Computed values

When the etch step (*Si)(*SiH)SiF2 + HCl(g) → (*Si)SiClF2 + *SiH2 (HCl breaking the Si-Si chain bond; once the site has reacted with 1 HF) on H-covered Si(110) with one adatom bound to each topmost Si (simulation cell of 1.25 nm²) is calculated with r2SCAN+rVV10, the change in the cell's outward dipole (at the transition state, from the surface before the step) is -0.32 e Å, the Hirshfeld charge of the reacting Cl atom (at the transition state) is -0.17 e, the Hirshfeld charge of the reacting H atom (at the transition state) is -0.01 e and the change in the cell's outward dipole (with the products adsorbed, from the surface before the step) is -0.16 e Å.
When the etch step (*O)2SiF2 + CF4(g) → (*O)SiF3 + *OCF3 (CF4 breaking the Si-O back bond; once the site has reacted with 1 HF) on α-cristobalite SiO2(101) slab terminated with F at an areal density of 4.9 nm⁻² (simulation cell of 1.63 nm²) is calculated with r2SCAN+rVV10, the change in the cell's outward dipole (with the products adsorbed, from the surface before the step) is -0.15 e Å.